{"compound": "α-cristobalite SiO2(101) with 4.9 single silanols per nm²", "system": "Cl atom (in Cl2H2O2V; bonded to V) of the adsorbed product of the step O-VOCl2* + H2O → O-VCl2(OH)2* (earlier: VOCl3 binds at O-H and loses Cl as HCl), coverage 0.61 per nm²", "method": "r2SCAN+rVV10", "remark": "the product may have lower forms", "bond length Cl-V [Å]": 2.13, "height above the adsorbate-free surface's top heavy atom [Å]": 3.1}